Computed values

Compound; Method; Interface energy per unit area [J/m^2]
SiGe(001) covered by NiB; DFT-r2SCAN; 0.59
ScZn on β-Ga2O3(001); DFT-r2SCAN; -3.76